First-principles data

We ran scalar-relativistic PBE0 on the calcium–barium neutral-atom pair in isolation (lowest electronic state found, relative to the separated-atom limit) (remark: not checked against measurements) and found that its interatomic potential at 2.2 Å is 3.683 eV, its interatomic potential at 2.4 Å is 2.117 eV, its interatomic potential at 2.6 Å is 1.280 eV, its interatomic potential at 2.8 Å is 0.794 eV, its interatomic potential at 3 Å is 0.522 eV and its interatomic potential at 3.25 Å is 0.359 eV.
We ran scalar-relativistic PBE0 on the boron–potassium neutral-atom pair in isolation (lowest electronic state found, relative to the separated-atom limit) (remark: not checked against measurements) and found that its interatomic potential at 2.2 Å is -0.478 eV.